{"compound": "MgAl(11-20) slab", "space_group": "R-3m", "system": "film thickness 9.2 Å", "method": "PET-OMat-S (machine-learned potential)", "specific surface energy [J/m^2]": 0.65}